Computed values

Crystal, Space group, Case, Functional, Result
Ti4GaC2O, P-6m2, -, DFT-HSE06, "elastic tensor component C33 380.3 GPa; elastic tensor component C44 127.3 GPa; polycrystalline Poisson's ratio ν (Hill average) 0.197; speed of sound (longitudinal, polycrystalline) 8.460 km s⁻¹; S-wave velocity of the polycrystalline material 5.198 km s⁻¹; Debye temperature (elastic) 754.3 K"
VRuCoCd, P4mm, -, DFT-r2SCAN, "elastic tensor component C33 200.9 GPa; elastic tensor component C44 87.06 GPa; polycrystalline Poisson's ratio ν (Hill average) 0.316; speed of sound (longitudinal, polycrystalline) 5.423 km s⁻¹; S-wave velocity of the polycrystalline material 2.812 km s⁻¹; Debye temperature (elastic) 388.9 K"
Ru2PtNiAl4, P4mm, on the lattice of Ru2CoNiAl4, DFT-r2SCAN, "elastic tensor component C33 417.4 GPa; elastic tensor component C44 134.5 GPa; polycrystalline Poisson's ratio ν (Hill average) 0.296; speed of sound (longitudinal, polycrystalline) 6.683 km s⁻¹; S-wave velocity of the polycrystalline material 3.599 km s⁻¹; Debye temperature (elastic) 516.0 K"
Zr3TiC2Pb2, P3m1, -, DFT-r2SCAN, "elastic tensor component C33 223.4 GPa; elastic tensor component C44 73.17 GPa; polycrystalline Poisson's ratio ν (Hill average) 0.244; speed of sound (longitudinal, polycrystalline) 5.084 km s⁻¹; S-wave velocity of the polycrystalline material 2.959 km s⁻¹; Debye temperature (elastic) 373.6 K"
CsCdCO3F, P-6m2, -, DFT-PBEsol, "elastic tensor component C33 85.93 GPa; elastic tensor component C44 15.76 GPa; polycrystalline Poisson's ratio ν (Hill average) 0.357; speed of sound (longitudinal, polycrystalline) 4.164 km s⁻¹; S-wave velocity of the polycrystalline material 1.964 km s⁻¹; Debye temperature (elastic) 263.5 K"
V4GaC2As, P-6m2, -, DFT-PBEsol, "elastic tensor component C33 329.6 GPa; elastic tensor component C44 168.9 GPa; polycrystalline Poisson's ratio ν (Hill average) 0.233; speed of sound (longitudinal, polycrystalline) 7.495 km s⁻¹; S-wave velocity of the polycrystalline material 4.423 km s⁻¹; Debye temperature (elastic) 645.0 K"
LaHgPb, P63mc, -, DFT-HSE06, "elastic tensor component C33 69.44 GPa; elastic tensor component C44 31.06 GPa; polycrystalline Poisson's ratio ν (Hill average) 0.333; speed of sound (longitudinal, polycrystalline) 2.711 km s⁻¹; S-wave velocity of the polycrystalline material 1.355 km s⁻¹; Debye temperature (elastic) 147.4 K"
Zr5Cd2C3, R-3m, -, DFT-r2SCAN, "elastic tensor component C33 203.5 GPa; elastic tensor component C44 34.14 GPa; polycrystalline Poisson's ratio ν (Hill average) 0.284; speed of sound (longitudinal, polycrystalline) 5.466 km s⁻¹; S-wave velocity of the polycrystalline material 3.002 km s⁻¹; Debye temperature (elastic) 384.8 K"
La6O6SeS2, P-31m, on the lattice of Yb6O6SeS2, DFT-PBEsol, "elastic tensor component C33 341.9 GPa; elastic tensor component C44 114.1 GPa; polycrystalline Poisson's ratio ν (Hill average) 0.410; speed of sound (longitudinal, polycrystalline) 6.649 km s⁻¹; S-wave velocity of the polycrystalline material 2.591 km s⁻¹; Debye temperature (elastic) 352.2 K"
Ti2Ru4Ni2B, I4/mmm, -, DFT-r2SCAN, "elastic tensor component C33 321.6 GPa; elastic tensor component C44 134.7 GPa; polycrystalline Poisson's ratio ν (Hill average) 0.302; speed of sound (longitudinal, polycrystalline) 6.612 km s⁻¹; S-wave velocity of the polycrystalline material 3.519 km s⁻¹; Debye temperature (elastic) 503.7 K"
V4PbC2As, P-6m2, -, DFT-r2SCAN, "elastic tensor component C33 276.5 GPa; elastic tensor component C44 86.31 GPa; polycrystalline Poisson's ratio ν (Hill average) 0.276; speed of sound (longitudinal, polycrystalline) 5.880 km s⁻¹; S-wave velocity of the polycrystalline material 3.271 km s⁻¹; Debye temperature (elastic) 462.0 K"
CsHgInCl6, P312, -, DFT-HSE06, "elastic tensor component C33 19.97 GPa; elastic tensor component C44 5.28 GPa; polycrystalline Poisson's ratio ν (Hill average) 0.387; speed of sound (longitudinal, polycrystalline) 2.657 km s⁻¹; S-wave velocity of the polycrystalline material 1.140 km s⁻¹; Debye temperature (elastic) 117.4 K"
CdGa2SnAs4, I-42m, -, DFT-r2SCAN, "elastic tensor component C33 95.07 GPa; elastic tensor component C44 44.40 GPa; polycrystalline Poisson's ratio ν (Hill average) 0.269; speed of sound (longitudinal, polycrystalline) 4.458 km s⁻¹; S-wave velocity of the polycrystalline material 2.506 km s⁻¹; Debye temperature (elastic) 282.2 K"
CsAgO, I4/mmm, on the lattice of CsAuO, CAM-B3LYP, "elastic tensor component C33 38.24 GPa; elastic tensor component C44 5.66 GPa; polycrystalline Poisson's ratio ν (Hill average) 0.339; speed of sound (longitudinal, polycrystalline) 2.653 km s⁻¹; S-wave velocity of the polycrystalline material 1.309 km s⁻¹; Debye temperature (elastic) 143.8 K"
TlRbLi2Te2, P4mm, on the lattice of CsRbLi2Te2, DFT-r2SCAN, elastic tensor component C33 13.77 GPa; elastic tensor component C44 1.26 GPa; polycrystalline Poisson's ratio ν (Hill average) 0.291
LaOH, R-3m, -, GAM, "elastic tensor component C33 121.5 GPa; elastic tensor component C44 36.83 GPa; polycrystalline Poisson's ratio ν (Hill average) 0.278; speed of sound (longitudinal, polycrystalline) 5.023 km s⁻¹; S-wave velocity of the polycrystalline material 2.787 km s⁻¹; Debye temperature (elastic) 365.6 K"